First-principles data

Within rev-vdW-DF2, the CH3OH/Rh(211) adsorption system (remark: this method missed its lab check on binding energies) is found to have a harmonic Gibbs free energy of adsorption at 10 Pa and 200 °C of 0.34 eV, a harmonic Gibbs free energy of adsorption at 10 Pa and 300 °C of 0.57 eV and a harmonic Gibbs free energy of adsorption at 10 Pa and 400 °C of 0.79 eV. Within r2SCAN with HSE06 band edges + a polaron self-interaction correction, a C substitutional on Hf in ZrHfO4 [Cmmm, No. 65] (remark: the host's gap may be too narrow; the carriers probably lie mostly on the host's atoms) is found to have a donor level (+1/0) above E_v of 0.79 eV and a donor ionization energy (+1/0) of 4.51 eV. the reaction Zr(SH)2(g) + e⁻ → Zr(SH)⁺(g) + SH(g) + 2e⁻ was studied in PBE0-D3(BJ)//ωB97X-D3(BJ) (remark: not checked against measurements; a ground state's spin is unsure), where its thermodynamic energy threshold E_thr at 0 K equals 10.48 eV. C2HF3O2(aq) (singlet, protonated at carboxyl O; ligand, in any protonation state: trifluoroacetate) was studied in ωB97M-V/SMD//B3LYP-D4 with 12 explicit outer waters (remark: a species often fell apart among outer waters), where its sum of IAO charges on the outer-shell water molecules equals 0.13 e. Within DFT-r2SCAN, an O atom (bonded to 1 In and 3 Zn; 3.64 Å from the defect) at an O vacancy holding one H (charge -1; as H on metal; the missing O was bonded to 2 In, 1 Ga and 1 Zn; nearest metals Zn at 2.1 Å, Ga at 2.2 Å, In at 2.6 Å, Ga at 3.2 Å and In at 3.2 Å) in a-InGaZnO4 (low density, 4.75 g/cc) (remark: such values missed their lab check; a learned potential made the glass; it may ionize in a larger cell; metals trap two of the electrons, and in HSE06 such forms are almost never as stable as charge +1; includes a lasting rearrangement of the glass) is found to have a C_Q(¹⁷O) of -1.45 MHz and an EFG asymmetry parameter η of 0.79. gaseous Pt(iPr-amd)2 (iPr-amd: N,N'-diisopropylacetamidinato) was studied in ωB97M-V//PBE0-D3(BJ), where its spin multiplicity of the ground state equals 1. Within ωB97M-V//ωB97X-D3(BJ), the reaction HfH3Cl⁺(g, rearranged) → HfH2Cl(g) + H⁺(g) (remark: not checked against measurements) is found to have a dissociation energy at 0 K of 7.75 eV. Within ωB97M-V//r2SCAN+rVV10, the reaction H* + H* → H2(g) (recombinative desorption; both atoms leave one Ge atom) with both atoms from the first of two neighbouring top atoms that aren't dimerised (GeH-H and GeH-H) on strained Ge(001)-2x1:H (−3.0% in-plane, negative for compression) (2.41 nm² cell) (remark: r2SCAN+rVV10 missed its lab check on barriers) is found to have an activation energy of 1.83 eV and an E_b,rev referenced to the adsorbed products of 0.63 eV.